With B3LYP-D4/C-PCM with no outer waters, we obtain for aqueous [In(SO4)(OH)(H2O)4] (octahedral, singlet, ligand bound by 1 sulfuryl O; ligand, in any protonation state: sulfate) a largest harmonic wavenumber of 3808 cm^-1.

With B3LYP-D4/C-PCM with no outer waters, we obtain for [Cu(C5H5N)(H2O)2]⁺ dissolved in water (distorted T-shaped, singlet, ligand bound by 1 ring N; ligand, in any protonation state: pyridine) a largest harmonic wavenumber of 3840 cm^-1.

With B3LYP-D4/C-PCM with no outer waters, we obtain for [Ni(C4H4O4)(H2O)5] in water (octahedral, triplet, ligand bound by 1 carboxyl O; ligand, in any protonation state: succinate) a largest harmonic wavenumber of 3827 cm^-1.

With B3LYP-D4/C-PCM with no outer waters, we obtain for [Pd(SO4)(H2O)3] in water (square planar, singlet, ligand bound by 1 sulfuryl O; ligand, in any protonation state: sulfate) a largest harmonic wavenumber of 3775 cm^-1.

Calculations on aqueous [Cu(HO2)(OH)(H2O)3] (square pyramidal, doublet, ligand bound by 1 O, protonated at O; ligand, in any protonation state: peroxide) with B3LYP-D4/C-PCM with no outer waters yield a largest harmonic wavenumber of 3845 cm^-1.

With B3LYP-D4/C-PCM with no outer waters, we obtain for [Sb(C6H6O7)(OH)] in water (distorted seesaw, singlet, ligand bound by 1 alcohol O and 2 carboxyl O, protonated at carboxyl O ×2; ligand, in any protonation state: citrate) a largest harmonic wavenumber of 3691 cm^-1.

Calculations on aqueous [GaF(H2O)5]²⁺ (octahedral, singlet) with B3LYP-D4/C-PCM with no outer waters yield a largest harmonic wavenumber of 3793 cm^-1.

Calculations on the [VOCl(OH)3]²⁻ anion in water (distorted trigonal bipyramidal, doublet) with B3LYP-D4/C-PCM with no outer waters yield a largest harmonic wavenumber of 3795 cm^-1.

With B3LYP-D4/C-PCM with no outer waters, we obtain for aqueous [PtCl4(H2O)2] (octahedral, singlet) a largest harmonic wavenumber of 3740 cm^-1.

With B3LYP-D4/C-PCM with no outer waters, we obtain for [PbCl3]⁻(aq) (singlet trigonal-pyramidal species) a largest harmonic wavenumber of 210 cm^-1.

With B3LYP-D4/C-PCM with no outer waters, we obtain for [Co(NH3)6]³⁺(aq) (octahedral coordination, spin singlet) a largest harmonic wavenumber of 3546 cm^-1.

Calculations on aqueous [CeO(H2O)6]²⁺ (pentagonal bipyramidal, singlet) with B3LYP-D4/C-PCM with no outer waters yield a largest harmonic wavenumber of 3834 cm^-1.